DFT results

* AlCrO3 [R3c]: r2SCAN+rVV10 formation enthalpy -2.90 eV atom⁻¹
* TlInO2Cl2 [Pmm2]: r²SCAN formation enthalpy -1.24 eV atom⁻¹
* Mg2NiCu3 [R-3m]: r²SCAN formation enthalpy -0.14 eV atom⁻¹
* Sr2CuAuAs2 [Pmma]: r2SCAN+rVV10 formation enthalpy -1.00 eV atom⁻¹
* La2Te3 (dilanthanum tritelluride) [Fddd], no spin: PBE formation enthalpy -1.55 eV atom⁻¹ [measured: La2Te3 (I-43d): formation enthalpy = -724 kJ/mol, or -1.5 eV/atom (298 K)]
* NaFeS2 [R3m]: r²SCAN formation enthalpy -0.81 eV atom⁻¹
* LaPtTe [Pnma]: PBE formation enthalpy -1.06 eV atom⁻¹
* CuPN2 [R-3m]: r2SCANh formation enthalpy -0.14 eV atom⁻¹
* Sr6YCu3 [P-3m1]: r²SCAN formation enthalpy -0.10 eV atom⁻¹
* SmRu2SiP [I4mm]: PBE formation enthalpy -1.01 eV atom⁻¹
* CeCoIn5 [P4/mmm]: PBE formation enthalpy -0.26 eV atom⁻¹
* RbTiF5 [I4/mmm]: r2SCAN+rVV10 formation enthalpy -3.55 eV atom⁻¹
* PbBiO2F [C2/m]: r²SCAN formation enthalpy -1.66 eV atom⁻¹
* zinc metagermanate ilmenite: HSE06 formation enthalpy -1.64 eV atom⁻¹
* Ti3IrC2 [P63/mmc]: r²SCAN formation enthalpy -0.90 eV atom⁻¹
* WI2Cl4 [Cm]: HSEsol formation enthalpy -0.59 eV atom⁻¹